{"formula": "the gas-phase dissociative ionization e⁻ + Mo(CO)5(PH3) → Mo(CO)4(PH3)⁺ + CO + 2 e⁻", "xc": "r2SCAN-D4//ωB97X-D3(BJ)", "remark": "not checked against measurements", "thermochemical threshold E_th(0 K) [eV]": 9.64}
{"formula": "dissociative electron capture by gaseous BF3(NH3) to form atomic fluorine and BF2(NH3)⁻ (a loose cluster of fragments)", "xc": "B2GP-PLYP-D3(BJ)//ωB97X-D3(BJ)", "remark": "not checked against measurements", "thermochemical threshold E_th(0 K) [eV]": 6.74}
{"formula": "electron-induced dipolar dissociation of gaseous CrI3 into I⁻ and rearranged CrI2⁺", "xc": "B2GP-PLYP-D3(BJ)//ωB97X-D3(BJ)", "remark": "not checked against measurements; spin-contaminated", "thermochemical threshold E_th(0 K) [eV]": 7.78}
{"formula": "gas-phase dissociative ionization e⁻ + AlMe2(NEtMe) → AlMe2 + NEtMe⁺ (rearranged) + 2 e⁻", "xc": "r2SCAN-D4//ωB97X-D3(BJ)", "remark": "not checked against measurements", "thermochemical threshold E_th(0 K) [eV]": 9.11}
{"formula": "the gas-phase ion-pair formation e⁻ + MoO2Cl2(OMe2) → MoOCl2(OMe2)⁺ + O⁻ + e⁻", "xc": "ωB97M-V//ωB97X-D3(BJ)", "remark": "not checked against measurements", "thermochemical threshold E_th(0 K) [eV]": 11.42}
{"formula": "dissociative attachment process e + RhI2 → I + RhI⁻ in the gas phase", "xc": "CCSD(T)//ωB97X-D3(BJ)", "remark": "not checked against measurements; a ground state's spin is unsure; spin-contaminated", "thermochemical threshold E_th(0 K) [eV]": 0.31}
{"formula": "the gas-phase dissociative ionization e⁻ + TaMe5 → TaMe4⁺ + CH3 + 2 e⁻", "xc": "B2GP-PLYP-D3(BJ)//ωB97X-D3(BJ)", "remark": "not checked against measurements", "thermochemical threshold E_th(0 K) [eV]": 8.00}
{"formula": "gas-phase dissociative electron attachment e⁻ + ZnCl(hmds) → Zn(hmds) + Cl⁻", "case": "hmds: bis(trimethylsilyl)amido", "xc": "ωB97M-V//ωB97X-D3(BJ)", "remark": "not checked against measurements", "thermochemical threshold E_th(0 K) [eV]": 1.06}
{"formula": "gas-phase ion-pair formation e⁻ + GaCl2(dmae) → GaCl2⁻ + dmae⁺ (rearranged) + e⁻", "case": "dmae: 2-dimethylaminoethoxo", "xc": "B2GP-PLYP-D3(BJ)//ωB97X-D3(BJ)", "remark": "not checked against measurements", "thermochemical threshold E_th(0 K) [eV]": 6.71}
{"formula": "the gas-phase dissociative ionization e⁻ + Al(allyl)Me2 → AlMe2 + allyl⁺ + 2 e⁻", "xc": "ωB97M-V//ωB97X-D3(BJ)", "remark": "not checked against measurements", "thermochemical threshold E_th(0 K) [eV]": 11.04}
{"formula": "gas-phase dissociative electron attachment e⁻ + InMe(NCO) → InMe + NCO⁻", "xc": "PBE0-D3(BJ)//ωB97X-D3(BJ)", "remark": "not checked against measurements", "thermochemical threshold E_th(0 K) [eV]": -0.76}
{"formula": "the gas-phase ion-pair formation e⁻ + GaH(OH) → GaH⁺ + OH⁻ + e⁻", "xc": "CCSD(T)//ωB97X-D3(BJ)", "remark": "not checked against measurements", "thermochemical threshold E_th(0 K) [eV]": 9.63}
{"formula": "the gas-phase dissociative electron attachment e⁻ + SeCl(NMe2) → SeCl + NMe2⁻", "xc": "PBE0-D3(BJ)//ωB97X-D3(BJ)", "remark": "not checked against measurements", "thermochemical threshold E_th(0 K) [eV]": 1.87}
{"formula": "e + TiCl3(O2CH) → O2CH + TiCl3+ + 2e (dissociative ionization, gas phase)", "xc": "r2SCAN-D4//ωB97X-D3(BJ)", "remark": "not checked against measurements", "thermochemical threshold E_th(0 K) [eV]": 12.69}
{"formula": "gas-phase dissociative ionization e⁻ + Zn(OSiMe3) → Zn + OSiMe3⁺ (rearranged) + 2 e⁻", "xc": "PBE0-D3(BJ)//ωB97X-D3(BJ)", "remark": "not checked against measurements", "thermochemical threshold E_th(0 K) [eV]": 7.97}
{"formula": "gas-phase dissociative ionization e⁻ + AlH(NEt2) → AlH + NEt2⁺ (rearranged) + 2 e⁻", "xc": "ωB97M-V//ωB97X-D3(BJ)", "remark": "not checked against measurements", "thermochemical threshold E_th(0 K) [eV]": 7.34}
{"formula": "the gas-phase dissociative electron attachment e⁻ + MoCl2I → MoCl2 + I⁻", "xc": "PBE0-D3(BJ)//ωB97X-D3(BJ)", "remark": "not checked against measurements", "thermochemical threshold E_th(0 K) [eV]": -0.30}
{"formula": "H-atom loss on electron ionization of gaseous AlH2(SH) (products: AlH(SH)⁺ + H + 2 e⁻)", "xc": "CCSD(T)//ωB97X-D3(BJ)", "remark": "not checked against measurements", "thermochemical threshold E_th(0 K) [eV]": 10.70}
{"formula": "the gas-phase dissociative ionization e⁻ + InMePh → InPh⁺ + CH3 + 2 e⁻", "xc": "B2GP-PLYP-D3(BJ)//ωB97X-D3(BJ)", "remark": "not checked against measurements", "thermochemical threshold E_th(0 K) [eV]": 8.25}
{"formula": "gas-phase dissociative ionization e⁻ + Si(vinyl)F2 → SiF2 + C2H3⁺ + 2 e⁻", "xc": "CCSD(T)//ωB97X-D3(BJ)", "remark": "not checked against measurements", "thermochemical threshold E_th(0 K) [eV]": 10.68}
{"formula": "gas-phase dissociative ionization e⁻ + VO(OMe)2 → VO(OMe) + OCH3⁺ (rearranged) + 2 e⁻", "xc": "r2SCAN-D4//ωB97X-D3(BJ)", "remark": "not checked against measurements", "thermochemical threshold E_th(0 K) [eV]": 12.06}
{"formula": "dissociative attachment process e + FeH(CO)3 → H + Fe(CO)3⁻ in the gas phase", "xc": "ωB97M-V//ωB97X-D3(BJ)", "remark": "not checked against measurements; a ground state's spin is unsure", "thermochemical threshold E_th(0 K) [eV]": 1.30}
{"formula": "gas-phase dissociative ionization e⁻ + AlMe(OiPr) → AlMe⁺ + OiPr + 2 e⁻", "xc": "r2SCAN-D4//ωB97X-D3(BJ)", "remark": "not checked against measurements", "thermochemical threshold E_th(0 K) [eV]": 11.12}
{"formula": "SiF⁻ formation from gaseous SiF(NH3) by electron-induced dipolar dissociation with loss of NH3⁺", "xc": "CCSD(T)//ωB97X-D3(BJ)", "remark": "not checked against measurements", "thermochemical threshold E_th(0 K) [eV]": 10.03}